| Formula | Symmetry | Case | Theory | Result |
|---|---|---|---|---|
| CaTi2O4 | Cmcm, orthorhombic | point defect Hf_{Ca}, sublattice concentration 1/6 | LDA | N(E) within ~0.4 eV of E_F 0.480 states/eV per atom |
| TaW2Mo | F-43m | neutral Mo-on-W antisite (next to 4 Mo and 4 W), 32-atom cell | GGA-PBEsol | N(E) within ~0.4 eV of E_F 0.461 states/eV per atom |
| Nb6CoRh | Pm-3, cubic | - | HSE | N(E) within ~0.4 eV of E_F 0.572 states/eV per atom; arithmetic mean of the Voigt and Reuss shear moduli 97.88 GPa; Young's modulus (Voigt–Reuss–Hill average) 255.7 GPa; c11 427.4 GPa; c12 115.7 GPa; c44 71.03 GPa |
| 6H-BaFeO3 | P63/mmc | La substituting for Ba (site 2 of 2), 1 in 6 | GGA-PBEsol | N(E) within ~0.4 eV of E_F 0.291 states/eV per atom; spin polarization near E_F -75.78 %; total spin magnetic moment of the cell 19 Bohr magnetons; maximum atom-resolved spin moment 3.362 Bohr magnetons |
| Ba2PtCuZn6 | R-3m, rhombohedral | point defect Ga_{Zn}, sublattice concentration 1/18 | HSE | N(E) within ~0.4 eV of E_F 0.440 states/eV per atom |
| NbW2S3TeSe2 | Cm | - | HSE06+D3(BJ) | N(E) within ~0.4 eV of E_F 0.233 states/eV per atom |
| Zr3Ti2Ir3 | P63/mcm, hexagonal | - | vdW-DF3-opt1 | N(E) within ~0.4 eV of E_F 0.997 states/eV per atom |
| Ag3As2O8 | P-1, triclinic | point defect V_{Ag}^{×} (4-fold site), supercell size: 26 atoms | GGA-PBEsol | N(E) within ~0.4 eV of E_F 0.280 states/eV per atom |
| HfZrTi4N6 | P3m1, trigonal | - | SOGGA | N(E) within ~0.4 eV of E_F 0.396 states/eV per atom |
| CrIr3 | P63/mmc, hexagonal | - | LDA | N(E) within ~0.4 eV of E_F 0.870 states/eV per atom; spin polarization near E_F 14.51 %; maximum atom-resolved spin moment 0.515 Bohr magnetons |
| Ba3Mg2Al7 | C2/m | Cd substituting for Mg, 1 in 6 | AM05 | N(E) within ~0.4 eV of E_F 0.440 states/eV per atom |
| CoNiAs | P-62m | neutral H interstitial, 27-atom cell | GGA-PBEsol | N(E) within ~0.4 eV of E_F 0.687 states/eV per atom |